LaYPd6 (P4/mmm, no. 123), yttrium-site tantalum, 1/4 substitution by SOGGA (remark: doubtful) -> energy of substitution 0.98 eV
Ca3Cu4Ga4 (I-43m, no. 217), copper-site platinum, 1/16 substitution by DFT-HSE06 -> energy of substitution -1.74 eV
Mg3Nb6O11 (P-3m1, no. 164), magnesium-site germanium (6-fold site), 1/6 substitution by vdW-DF2 -> energy of substitution 4.87 eV
ScPdGe (P31m, no. 157), germanium-site arsenic (next to 6 Pd and 3 Sc), 1/9 substitution by DFT-PBEsol -> energy of substitution -0.11 eV
Au2CuIn2Sn (P-4m2, no. 115), indium-site lead (4-fold site), 1/8 substitution by BEEF-vdW (remark: doubtful: it includes the strain energy of another functional's geometry) -> energy of substitution 0.33 eV
B3P2Sb (Imm2, no. 44), boron-site gallium (next to 3 P and 1 Sb), 1/27 substitution by OFR2 (remark: doubtful: it includes the strain energy of another functional's geometry) -> energy of substitution 0.96 eV
Y6ScInN8 (P2/m, no. 10), nitrogen-site phosphorus (site 3 of 4), 1/16 substitution by DFT-r2SCAN -> energy of substitution 1.94 eV
Sr5Cu2O8 (I4/mmm), Ba substituting for Sr (site 2 of 2), 1 in 15 by AM05 (remark: doubtful: it includes the strain energy of another functional's geometry) -> energy of substitution 0.66 eV
WIr2In (P4/mmm, no. 123), indium-site lead, 1/8 substitution by DFT-PBEsol -> energy of substitution 1.59 eV
CaY2ZrAs4 (P2/m, no. 10), arsenic-site selenium (next to 1 Ca, 3 Y and 2 Zr), 1/16 substitution by SOGGA (remark: doubtful: it includes the strain energy of another functional's geometry) -> energy of substitution -1.05 eV
NiTl2OsO6 (Fm-3m, no. 225), nickel-site chromium, 1/4 substitution by r²SCAN+rVV10 (remark: not the ground state; doubtful) -> energy of substitution -2.90 eV
CuSn2GaO4 (C2/m, no. 12), oxygen-site sulfur (next to 1 Ga and 3 Sn), 1/16 substitution by r²SCAN+rVV10 -> energy of substitution 3.35 eV
monoclinic WO3 (P21/c), Y substituting for W (site 2 of 2), 1 in 8 by DFT-PBEsol -> energy of substitution 3.71 eV
HfTi3Al2 (P-3m1, no. 164), hafnium-site vanadium, 1/6 substitution by DFT-r2SCAN -> energy of substitution 0.57 eV
Ba2PdAg3Sb4 (P-4m2, no. 115), silver-site cadmium (4-fold site), 1/12 substitution by SevenNet-l3i5 (machine-learned potential) -> energy of substitution -0.09 eV
NbRh (Pmma), Ag substituting for Nb (site 1 of 2), 1 in 12 by DFT-r2SCAN -> energy of substitution 1.16 eV
YB4 (P4/mbm), Ga substituting for B (site 1 of 3), 1 in 32 by DFT-r2SCAN -> energy of substitution 4.81 eV
L12 trinickel silicide, silicon-site manganese, 1/8 substitution by DFT-PBEsol -> energy of substitution 2.13 eV
Ca2Pd6Sb (C2/m, no. 12), palladium-site cobalt (10-fold site), 1/24 substitution by DFT-PBEsol -> energy of substitution 1.20 eV
Mn6B2Si (Immm, no. 71), manganese-site nickel (3-fold site), 1/24 substitution by SOGGA (remark: doubtful: it includes the strain energy of another functional's geometry) -> energy of substitution 0.49 eV
CdHgS2 (R3m, no. 160), mercury-site aluminum, 1/7 substitution by optB88-vdW -> energy of substitution -1.67 eV
IrAs3 (Im-3), Pb substituting for As, 1 in 24 by DFT-HSE06 -> energy of substitution 2.23 eV
Li5HF4 (R-3m, no. 166), lithium-site palladium (site 2 of 3), 1/20 substitution by DFT-HSE06 (remark: doubtful: it includes the strain energy of another functional's geometry) -> energy of substitution 2.90 eV
SrFe2P4 (I4/mmm, no. 139), phosphorus-site arsenic, 1/16 substitution by DFT-r2SCAN -> energy of substitution 0.69 eV